Simulation summary

We ran DFT-LDA on HfTa2V3C6 (space group P4mm) and found that its N(E) within ~0.4 eV of EF is 0.533 states/eV per atom.
When FeAlO4 (space group P21/c) (on the lattice of RuAlO4) is calculated with HSE, the N(E) within ~0.4 eV of EF is 0.067 states/eV per atom, the spin polarisation of the electronic states near the Fermi level is -34.51 % and the largest local magnetic moment (spin contribution) is 2.816 μ_B.
We ran r2SCAN+SOC on orthorhombic TiGeTe4 (space group P21212) and found that its N(E) within ~0.4 eV of EF is 0.544 states/eV per atom.
When orthorhombic WFe4 (space group Fmmm) is calculated with GGA-PBEsol (remark: doubtful: it relaxed to a cell whose proportions differ from the given one's by over 8%), the N(E) within ~0.4 eV of EF is 0.796 states/eV per atom, the spin polarisation of the electronic states near the Fermi level is 16.89 %, the maximum zone-centre phonon frequency ω_max of the modelled cell is 303.8 cm-1 and the largest local magnetic moment (spin contribution) is 2.484 μ_B.
We ran SOGGA11 on tetragonal ZrTa3Si4Te4 (space group I4mm) and found that its N(E) within ~0.4 eV of EF is 0.391 states/eV per atom.
We ran r²SCAN on monoclinic Sc6Bi2SbS3 (space group C2/m) and found that its N(E) within ~0.4 eV of EF is 0.474 states/eV per atom, its maximum zone-centre phonon frequency ω_max of the modelled cell is 295.9 cm-1 and its energy of mixing ΔE_mix (reference states: Sc2BiS and Sc2SbS, both in space group R-3m) is 1.361 meV per atom.
When triclinic iron tetranitride (FeN4) (space group P-1) is calculated with GGA-PBEsol, the N(E) within ~0.4 eV of EF is 0.341 states/eV per atom, the spin polarisation of the electronic states near the Fermi level is -14.90 % and the largest local magnetic moment (spin contribution) is 0.109 μ_B.
We ran GGA-PBEsol on 9R-barium ruthenate (space group R-3m) (-0.8% [0001] uniaxial strain) and found that its N(E) within ~0.4 eV of EF is 0.594 states/eV per atom, its strain energy is 0.589 meV per atom and its uniaxial stress σ (positive in tension) is -1.723 GPa.
When La2GaGe3 (space group C2) is calculated with r2SCAN+SOC, the N(E) within ~0.4 eV of EF is 0.400 states/eV per atom.
We ran r2SCAN+D3(BJ) on monoclinic Ta2V2AlSn (space group C2/m) and found that its N(E) within ~0.4 eV of EF is 0.725 states/eV per atom and its energy of mixing ΔE_mix (reference states: TaVSn and TaVAl, both in space group Imma) is -19.10 meV per atom.
We ran HSE on InTaTe4 (space group P2/c) and found that its N(E) within ~0.4 eV of EF is 0.250 states/eV per atom.
When tetragonal MgLaY (space group I4mm) ([110], [001] shear strain component = +1.12%) is calculated with rVV10, the N(E) within ~0.4 eV of EF is 1.243 states/eV per atom.